Computed values

r2SCAN+U+rVV10 gives Ni1 O7 Se2 [P-1, No. 2] a rigidity modulus of 23 GPa and an E of 60 GPa. r2SCAN predicts that NiIn3 [P4/nmm] has a rigidity modulus of 22 GPa and an E of 59 GPa. r2SCAN+rVV10 gives Ho1 In1 S4 Tl2 [R-3m, No. 166] a rigidity modulus of 28 GPa and an E of 73 GPa. r2SCAN gives YCo4B [P6/mmm] a rigidity modulus of 77 GPa and an E of 200 GPa.